Ti2N2O in I4/mmm
functional: LDA
lowest optical phonon at the zone centre (negative if imaginary): 201.8 cm⁻¹